{"compound": "orthorhombic OsP4 (osmium tetraphosphide)", "space_group": "C2221, orthorhombic", "method": "DFT (r2SCAN)", "atomic volume [Å³/atom]": 16}
{"compound": "triclinic Li8O(BO3)2", "space_group": "P-1, triclinic", "method": "hybrid DFT (HSE06)", "calculated band gap [eV]": 6.4}
{"compound": "monoclinic SbBrCl2", "space_group": "P21/m, monoclinic", "method": "r²SCAN+rVV10", "formation enthalpy [eV/atom]": -0.9}
{"compound": "monoclinic Na2SnO3 (disodium tin trioxide)", "space_group": "C2/m, monoclinic", "method": "DFT (r2SCAN)", "D_calc [g/cm³]": 4.90, "decomposition energy (negative if stable) [meV per atom]": -107, "atomization energy per atom [eV/atom]": 4.25}
{"compound": "orthorhombic Li4Y3Mg3Si4", "space_group": "Immm, orthorhombic", "method": "DFT-PBE", "D_calc [g/cm³]": 2.85, "decomposition energy (negative if stable) [meV per atom]": 122, "atomization energy per atom [eV/atom]": 3.35, "DOS(EF) [per eV per atom]": 0.44}
{"compound": "LiMg(SO4)F", "space_group": "P-1", "method": "hybrid DFT (HSE06)", "magnetic moment per atom [Bohr magnetons per atom]": 0.0}
{"compound": "TlCdI3", "space_group": "Cc", "method": "DFT (r2SCAN)", "calculated smallest direct gap [eV]": 2.25}
{"compound": "KNaMn2O4", "space_group": "P21/m", "method": "r²SCAN+U+rVV10", "calculated band gap [eV]": 2.3}